Within PBEsol (partly with r²SCAN force constants) + T-matrix and Boltzmann transport, a Ti atom occupying an In lattice site in wurtzite InN [P6₃mc, hexagonal] (charge +1, no free-carrier scattering, 1e20 defects/cm³, averaged over directions) (remark: the same calculation in r2SCAN missed its lab check on dopants that give free carriers; from a small supercell, whose images affect the defect strongly; the host's gap nearly or wholly closes in this functional) is found to have a phonon thermal conductivity at 300 K with the defect's mass mismatch but unchanged force constants of 74.6 W m-1 K-1.
Within PBEsol (partly with r²SCAN force constants) + T-matrix and Boltzmann transport, a Fe interstitial in zincblende AlSb (neutral, 2 unpaired electrons) (remark: the same calculation in r2SCAN missed its lab check; leaves out scattering by the defect's spin or reorientation) is found to have a 300 K lattice thermal conductivity at a defect density of 1E17 cm-3 of 40.7 W m-1 K-1, a κ_L at 300 K with 1 × 10¹⁸ defects/cm³ of 40.3 W m-1 K-1, a lattice heat conductivity for 1 × 10¹⁹ defects per cubic centimeter at 300 K of 37.3 W m-1 K-1, a lattice contribution to the thermal conductivity at 300 K with 1 × 10²⁰ defects per cm³ of 24.7 W m-1 K-1 and a lattice thermal conductivity at 300 K for a defect concentration of 1 × 10²¹ cm⁻³ of 10.2 W m-1 K-1.
A Zn atom occupying a Si lattice site in 4H-CSi (4H polytype, hexagonal (h) Si site, charge -1, 1 unpaired electron, no free-carrier scattering, 1e20 defects/cm³) was studied in HSE06 (partly with r²SCAN force constants) + T-matrix and Boltzmann transport (remark: the same calculation in r2SCAN missed its lab check on dopants that give free carriers; the defect's scattering is probably a little low; leaves out scattering by the defect's spin or reorientation; rough, as its electronic state depends on the k-points), where its lattice thermal conductivity perpendicular to the c axis at 300 K equals 192 W m-1 K-1 and its κ_ph(300 K) along c equals 175 W m-1 K-1.
Within r²SCAN + T-matrix and Boltzmann transport, a Mn atom occupying a Zn lattice site in GaInO₄Zn [R3m, rhombohedral] (ordered model, charge +1, 4 unpaired electrons, no free-carrier scattering, 1e20 defects/cm³) (remark: this method missed its lab check on dopants that give free carriers; the defect's scattering is probably a little low; leaves out scattering by the defect's spin or reorientation; the real, disordered material conducts heat much less well) is found to have a lattice thermal conductivity perpendicular to the c axis at 300 K of 24.5 W m-1 K-1 and a κ_ph(300 K) along c of 16.4 W m-1 K-1.